Computed values

formula  symmetry  theory  remark  E_f [eV/atom]
intermetallic KMg4Bi3  R-3m  PBEsol  -  -0.33
Zr2Ta3CN4  P3m1  HSE06  doubtful: it includes the strain energy of another functional's geometry  -1.08
CdLi2SiSe4  I-4  r2SCAN  -  -0.97
CaHe2TiF6  Fm-3m  r2SCAN+D3(BJ)  -  -3.13
HgSnS2  P63mc  MS2  doubtful: it includes the strain energy of another functional's geometry  -0.16
intermetallic Sc2MnNiAu8  I4/mmm  LDA  doubtful: it includes the strain energy of another functional's geometry  -0.33
A15 AlMo3  -  PBEsol  -  -0.25
yttrium zirconium nitride (Y2ZrN2)  R-3m  r2SCAN+rVV10  doubtful: it includes the strain energy of another functional's geometry  -1.62
intermetallic WMo2  Cmme  HSE06  doubtful: it includes the strain energy of another functional's geometry  0.00
tantalum tungsten molybdenum phosphide (Ta2WMoP4)  Amm2  LAK  doubtful: it includes the strain energy of another functional's geometry  -0.71
NbHf3C2N2  Pmm2  r2SCAN  -  -1.45
PbGe5Si2  Pmm2  r2SCAN  -  0.12
Ca2NiN2  I4/mmm  SevenNet-l3i5 (machine-learned potential)  -  -0.68
intermetallic ScAgCuMg  F-43m  BEEF-vdW  -  -0.22
LiNaTeO4  I-4  PBEsol  doubtful: two programs disagree under PBEsol  -1.38
CGeSi3  R3m  PET-OMat-S (machine-learned potential)  -  0.35
lithium thallium chloride (LiTlCl2)  Cmcm  SevenNet-l3i5 (machine-learned potential)  -  -1.44
Zn2Rb2OSeS  Cm  r2SCAN+rVV10  doubtful: it includes the strain energy of another functional's geometry  -1.34
Al2InP2As  Cm  MS-B86bl  -  -0.49
MnRe3Ga4Si4  I4mm  r2SCAN  -  -0.27
intermetallic Mo3Cu2  I4/mmm  HSE06  -  0.33
V2SbS  R3m  MACE-MPA-0 (machine-learned potential)  -  -0.32
TaIr  P4/mmm  PBEsol+SOC  doubtful: it includes the strain energy of another functional's geometry  -0.59
intermetallic RuIr  P4/mmm  PET-OMAD-S (machine-learned potential)  -  0.00